First-principles data

compound  case  method  ¹⁷O principal hyperfine coupling constant (smallest in magnitude) [MHz]  ¹⁷O A-tensor eigenvalue of intermediate magnitude [MHz]  principal component of A(¹⁷O) with the largest absolute value [MHz]  core-polarization contribution to the ¹⁷O isotropic hyperfine coupling constant [MHz]
monoclinic hafnium dioxide  fluorine–scandium defect pair (F_O–Sc_Hf), charge -1, spin 1/2, on the O site with 3 Hf at a mean 2.08 Å, about C1 symmetry, nucleus: O with 4 Hf at 2.12 to 2.28 Å, 2.13 Å from the atom with the most spin  HSE06  2.19  3.45  -18.4  4.15